Computed values

monoclinic Zr2ZnAs in P21/m was studied in r²SCAN, where its DOS(EF) equals 0.44 per eV per atom.
The 99Ru Mössbauer parameters of monoclinic La2RuAg in P2/m was studied in r²SCAN, where its Ru isomer shift relative to Ru metal equals 0.03 mm/s, its Ru quadrupole coupling constant equals -0.84 mm/s, its Vzz(Ru) equals -10.9 ×10²¹ V/m² and its electric field gradient asymmetry η at the ruthenium nucleus equals 0.22.